Simulation summary

MgIrCu (space group #74) by r2SCAN -> magnetic polarization J 0.081 T, DOS spin polarization at EF 29 %